At the PW6B95-D3(BJ)//ωB97X-D3(BJ) level, the gas-phase reaction SiBr2(OH)2 + H2O → SiBr(OH)3 + HBr shows a ΔH_rxn at 298 K of -26.1 kJ mol⁻¹.
According to RPBE//PBE0-D3(BJ), the gas-phase reaction CH2CHNCCH2 → CH2CNH + C2H2 (remark: not checked against measurements) has an enthalpy of reaction at 298 K of 137.1 kJ mol⁻¹.
At the PBE0-D3(BJ)//ωB97X-D3(BJ) level, the gas-phase reaction Ta(CH3)Cl2I2 + HI → TaCl2I3 + CH4 (remark: the same calculation in ωB97M-V missed its lab check on transition metals' reaction enthalpies) shows a ΔH_rxn at 298 K of -127.3 kJ mol⁻¹.
At the CCSD(T)//ωB97X-D3(BJ) level, CuI + SiCl3 → Cu + SiCl3I (abstraction, gas phase) (remark: the same calculation in ωB97M-V missed its lab check on transition metals' reaction enthalpies) shows a ΔH_rxn at 298 K of -28.5 kJ mol⁻¹.
According to PW6B95-D3(BJ)//ωB97X-D3(BJ), the gas-phase protonolysis Sn(N(CH3)2)4 + HI → Sn(N(CH3)2)3I + HN(CH3)2 has a ΔH_rxn at 298 K of -124.7 kJ mol⁻¹.
According to PBE0-D3(BJ)//ωB97X-D3(BJ), the gas-phase oxidative addition Rh(acac)(cod) + SiH2Cl2 → Rh(SiH2Cl)(acac)(cod)Cl (acac: acetylacetonate, cod: 1,5-cyclooctadiene) (remark: the same calculation in ωB97M-V missed its lab check on transition metals' reaction enthalpies; a species has a lower, rearranged form) has a ΔH_rxn at 298 K of 28.0 kJ mol⁻¹.
At the ωB97M-V//ωB97X-D3(BJ) level, the gas-phase abstraction Pt(CH3)2(cod) + Br → Pt(CH2)(CH3)(cod) + HBr (cod: 1,5-cyclooctadiene) (remark: this method missed its lab check on transition metals' reaction enthalpies) shows a ΔH_rxn at 298 K of 46.7 kJ mol⁻¹, a free enthalpy of reaction Δ_rG at 100 °C and 1 bar of 35.0 kJ mol⁻¹, a free enthalpy of reaction Δ_rG at 200 °C and 1 bar of 31.6 kJ mol⁻¹, a free enthalpy of reaction Δ_rG at 300 °C and 1 bar of 28.0 kJ mol⁻¹ and a free enthalpy of reaction Δ_rG at 400 °C and 1 bar of 24.4 kJ mol⁻¹.
At the r2SCAN-D4//ωB97X-D3(BJ) level, the gas-phase protolysis Ti(CH3)2Cp2 + CH3OH → Ti(CH3O)(CH3)Cp2 + CH4 (remark: the same calculation in ωB97M-V missed its lab check on transition metals' reaction enthalpies) shows a ΔH_rxn at 298 K of -163.8 kJ mol⁻¹.
According to r2SCAN-D4//ωB97X-D3(BJ), the gas-phase oxidative addition Rh(CH2CHCH2)(CO)2 + H2S → RhH(CH2CHCH2)(SH)(CO)2 (remark: the same calculation in ωB97M-V missed its lab check on transition metals' reaction enthalpies; a species has a lower, rearranged form; the path may end in a higher isomer of the product) has a ΔH_rxn at 298 K of 3.9 kJ mol⁻¹.
According to ωB97M-V//ωB97X-D3(BJ), the gas-phase protolysis Ti(N(CH3)2)2Cl2 + N2H4 → Ti(N(CH3)2)2(NH2NH)Cl + HCl (remark: this method missed its lab check on transition metals' reaction enthalpies) has a ΔH_rxn at 298 K of 55.0 kJ mol⁻¹, a free enthalpy of reaction Δ_rG at 100 °C and 1 bar of 65.4 kJ mol⁻¹, a free enthalpy of reaction Δ_rG at 200 °C and 1 bar of 67.9 kJ mol⁻¹, a free enthalpy of reaction Δ_rG at 300 °C and 1 bar of 70.1 kJ mol⁻¹ and a free enthalpy of reaction Δ_rG at 400 °C and 1 bar of 72.2 kJ mol⁻¹.
At the CCSD(T)//ωB97X-D3(BJ) level, gas-phase abstraction from WO2Cl2 by SiCl3 to form WO2Cl and SiCl4 (remark: the same calculation in ωB97M-V missed its lab check on transition metals' reaction enthalpies; strong spin-orbit coupling is left out) shows a ΔH_rxn at 298 K of -14.2 kJ mol⁻¹.
According to CCSD(T)//PBE0-D3(BJ), the gas-phase reaction IrO2 → IrO + O (remark: not checked against measurements; the program warned about an electronic state; spin-orbit coupling is treated only roughly) has an enthalpy of reaction at 298 K of 552.4 kJ mol⁻¹.
According to ωB97M-V//ωB97X-D3(BJ), the vapor-phase conversion of RhCl(PF3) into RhH(GeH3)Cl(PF3) via GeH4 oxidative addition (remark: this method missed its lab check on transition metals' reaction enthalpies) has a ΔH_rxn at 298 K of -159.3 kJ mol⁻¹, a free enthalpy of reaction Δ_rG at 100 °C and 1 bar of -103.9 kJ mol⁻¹, a free enthalpy of reaction Δ_rG at 200 °C and 1 bar of -88.8 kJ mol⁻¹, a free enthalpy of reaction Δ_rG at 300 °C and 1 bar of -73.9 kJ mol⁻¹ and a free enthalpy of reaction Δ_rG at 400 °C and 1 bar of -59.1 kJ mol⁻¹.
At the PW6B95-D3(BJ)//ωB97X-D3(BJ) level, the ligand-exchange pathway from AlH(C2H5)(CH3) + Zn(C2H5)2 to AlH(C2H5)2 + Zn(C2H5)(CH3) in the gas phase (remark: not checked against measurements) shows a ΔH_rxn at 298 K of -2.3 kJ mol⁻¹.
At the ωB97M-V//ωB97X-D3(BJ) level, the gas-phase silylation Ni(EtCp)2 + SiH4 → Ni(EtCp)(SiH3) + EtCpH (EtCpH: 1-ethylcyclopentadiene) (remark: not checked against measurements) shows a ΔH_rxn at 298 K of 141.8 kJ mol⁻¹, a free enthalpy of reaction Δ_rG at 100 °C and 1 bar of 121.2 kJ mol⁻¹, a free enthalpy of reaction Δ_rG at 200 °C and 1 bar of 115.3 kJ mol⁻¹, a free enthalpy of reaction Δ_rG at 300 °C and 1 bar of 109.5 kJ mol⁻¹ and a free enthalpy of reaction Δ_rG at 400 °C and 1 bar of 103.7 kJ mol⁻¹.
At the ωB97M-V//ωB97X-D3(BJ) level, gas-phase abstraction from TaF5 by GeH3 to form TaF4 and GeH3F (remark: this method missed its lab check on transition metals' reaction enthalpies; strong spin-orbit coupling is left out) shows a ΔH_rxn at 298 K of 45.2 kJ mol⁻¹, a free enthalpy of reaction Δ_rG at 100 °C and 1 bar of 40.3 kJ mol⁻¹, a free enthalpy of reaction Δ_rG at 200 °C and 1 bar of 38.9 kJ mol⁻¹, a free enthalpy of reaction Δ_rG at 300 °C and 1 bar of 37.6 kJ mol⁻¹ and a free enthalpy of reaction Δ_rG at 400 °C and 1 bar of 36.3 kJ mol⁻¹.
At the r2SCAN-D4//ωB97X-D3(BJ) level, the ligand-exchange pathway from RhCl(CO)2 + In(CH3)3 to Rh(CH3)(CO)2 + In(CH3)2Cl in the gas phase (remark: not checked against measurements) shows a ΔH_rxn at 298 K of -25.9 kJ mol⁻¹.
According to CCSD(T)//ωB97X-D3(BJ), the gas-phase protolysis Al(CH3)2Cl + (CH3)3CNH2 → Al((CH3)3CNH)(CH3)2 + HCl has a ΔH_rxn at 298 K of 72.7 kJ mol⁻¹.
At the PBE0-D3(BJ)//ωB97X-D3(BJ) level, the protonolysis reaction NbBr5 + HN(CH3)2 → Nb(N(CH3)2)Br4 + HBr in the gas phase (remark: the same calculation in ωB97M-V missed its lab check on transition metals' reaction enthalpies) shows a ΔH_rxn at 298 K of -4.3 kJ mol⁻¹.
At the PW6B95-D3(BJ)//ωB97X-D3(BJ) level, the gas-phase protolysis Si(CH3)3(N(CH3)2) + CH3C(O)OH → Si(CH3)3(OC(CH3)(O)) + HN(CH3)2 shows a ΔH_rxn at 298 K of -51.3 kJ mol⁻¹.
At the PW6B95-D3(BJ)//ωB97X-D3(BJ) level, the gas-phase protolysis RuCp2 + CH3SH → Ru(CH3S)Cp + CpH (remark: the same calculation in ωB97M-V missed its lab check on transition metals' reaction enthalpies) shows a ΔH_rxn at 298 K of 210.7 kJ mol⁻¹.
At the ωB97M-V//ωB97X-D3(BJ) level, the gas-phase ligand exchange WH3Cl3 + BH3 → WH4Cl2 + BH2Cl (remark: not checked against measurements) shows a ΔH_rxn at 298 K of 4.3 kJ mol⁻¹, a free enthalpy of reaction Δ_rG at 100 °C and 1 bar of -5.4 kJ mol⁻¹, a free enthalpy of reaction Δ_rG at 200 °C and 1 bar of -8.1 kJ mol⁻¹, a free enthalpy of reaction Δ_rG at 300 °C and 1 bar of -10.7 kJ mol⁻¹ and a free enthalpy of reaction Δ_rG at 400 °C and 1 bar of -13.4 kJ mol⁻¹.
At the r2SCAN-D4//ωB97X-D3(BJ) level, the ligand-exchange pathway from SiH2ICH2CH3 + Zn(C2H5)2 to SiH2(CH2CH3)2 + Zn(C2H5)I in the gas phase (remark: not checked against measurements) shows a ΔH_rxn at 298 K of -96.7 kJ mol⁻¹.
According to ωB97M-V//ωB97X-D3(BJ), the gas-phase ligand exchange AlH2F + SiH4 → AlH3 + SiH3F (remark: not checked against measurements) has a ΔH_rxn at 298 K of 63.9 kJ mol⁻¹, a free enthalpy of reaction Δ_rG at 100 °C and 1 bar of 63.9 kJ mol⁻¹, a free enthalpy of reaction Δ_rG at 200 °C and 1 bar of 63.9 kJ mol⁻¹, a free enthalpy of reaction Δ_rG at 300 °C and 1 bar of 63.9 kJ mol⁻¹ and a free enthalpy of reaction Δ_rG at 400 °C and 1 bar of 63.8 kJ mol⁻¹.
At the PBE0-D3(BJ)//ωB97X-D3(BJ) level, the gas-phase reaction MoCp2 + Si(OOH)(OSiH3)3 → MoH(OOSi(OSiH3)3)Cp2 (second reactant: a molecular model of a hydroperoxide; surface modeled: silica) (remark: not checked against measurements) shows a ΔH_rxn at 298 K of -147.5 kJ mol⁻¹.
At the r2SCAN-D4//ωB97X-D3(BJ) level, the gas-phase protolysis ZrCl4 + CH3SH → Zr(CH3S)Cl3 + HCl (remark: the same calculation in ωB97M-V missed its lab check on transition metals' reaction enthalpies) shows a ΔH_rxn at 298 K of 60.2 kJ mol⁻¹.
At the r2SCAN-D4//ωB97X-D3(BJ) level, the gas-phase silylation VOCl3 + Si2Cl6 → VO(SiCl3)Cl2 + SiCl4 (remark: not checked against measurements; a species has a lower, rearranged form) shows a ΔH_rxn at 298 K of 36.0 kJ mol⁻¹.
At the PW6B95-D3(BJ)//ωB97X-D3(BJ) level, the gas-phase addition Ta((CH3)3CN)(N(CH3)2)3 + Si2H6 → Ta(SiH3NC(CH3)3)(N(CH3)2)3(SiH3) (remark: not checked against measurements) shows a ΔH_rxn at 298 K of -30.0 kJ mol⁻¹.
At the r2SCAN-D4//ωB97X-D3(BJ) level, the gas-phase insertion Ga(CH3)3 + GeH2 → Ga(GeH2CH3)(CH3)2 shows a ΔH_rxn at 298 K of -202.0 kJ mol⁻¹.
At the ωB97M-V//ωB97X-D3(BJ) level, the gas-phase reaction WF4I2 + HI → WF3I3 + HF (remark: this method missed its lab check on transition metals' reaction enthalpies) shows a ΔH_rxn at 298 K of 60.7 kJ mol⁻¹, a free enthalpy of reaction Δ_rG at 100 °C and 1 bar of 57.7 kJ mol⁻¹, a free enthalpy of reaction Δ_rG at 200 °C and 1 bar of 57.2 kJ mol⁻¹, a free enthalpy of reaction Δ_rG at 300 °C and 1 bar of 56.9 kJ mol⁻¹ and a free enthalpy of reaction Δ_rG at 400 °C and 1 bar of 56.5 kJ mol⁻¹.
At the PW6B95-D3(BJ)//ωB97X-D3(BJ) level, the reaction of Cu(acac)2 with SiCl4 in the gas phase to give Cu(acac)Cl and SiCl3OC(CH3)(CHC(CH3)(O)) (acac: acetylacetonate) (remark: not checked against measurements) shows a ΔH_rxn at 298 K of 33.3 kJ mol⁻¹.
At the r2SCAN-D4//ωB97X-D3(BJ) level, the ligand-exchange pathway from RuH2F3 + SiH4 to RuH3F2 + SiH3F in the gas phase (remark: not checked against measurements; a species has a lower, rearranged form; a species is a high-lying doublet, not what would really form) shows a ΔH_rxn at 298 K of -221.8 kJ mol⁻¹.